First-principles data

SevenNet-l3i5 (machine-learned potential) gives Hf2PbSi3N8 [Pm] (remark: doubtful: the cell and its end members may not have kept one structure) an alloy formation enthalpy from the P-6 parent compounds Pb3Si3N8 and Hf3Si3N8 of 2.015 meV/atom.